When a complex of oxygen-site sulfur and zinc-site sodium (S$_{O}$–Na$_{Zn}$) in O1 Zn1 (charge 0, spin 1/2, about C3v symmetry, nucleus: O with 3 Zn at 1.91 to 1.94 Å and 1 Na at 2.13 Å, 3.44 Å from the atom with the most spin, mean of 3 alike) is calculated with r2SCAN on HSE06 geometries (remark: this charge is never the stable one; in a test radical the isotropic part was over 25% off the all-electron value), the isotropic ¹⁷O hyperfine constant A$_{iso}$ is -7.03 MHz and the ¹⁷O anisotropic HFCC A$_{aniso}$ (A∥ = A$_{iso}$ + 2A_aniso) is -8.23 MHz.
When a complex of hafnium-site tantalum and hafnium-site lanthanum (Ta$_{Hf}$–La$_{Hf}$) in ferroelectric orthorhombic HfO$_2$ (charge +1, spin 1/2, about C1 symmetry, nucleus: O with 1 O at 2.07 Å, 2 Hf at 2.08 to 2.09 Å and 1 La at 2.31 Å, with the most spin) is calculated with r2SCAN on HSE06 geometries (remark: a lower, rearranged state exists; the electron may be partly the host's own; in a test radical the isotropic part was over 25% off the all-electron value), the isotropic ¹⁷O hyperfine constant A$_{iso}$ is -81.9 MHz and the ¹⁷O anisotropic HFCC A$_{aniso}$ (A∥ = A$_{iso}$ + 2A_aniso) is -80.1 MHz.